r²SCAN gives ScMn₂B (Cmcm) a mean atomic volume of 13.0 Å³/atom.
r²SCAN predicts that Ba₃ZnO₄ (R3̄c) has a mean atomic volume of 18.6 Å³/atom.
r²SCAN+U gives Ba₂NpMoO₆ (C2/m) a mean atomic volume of 15.3 Å³/atom.
r²SCAN gives Fe₅Co₄Ge (C2/m) a mean atomic volume of 11.5 Å³/atom.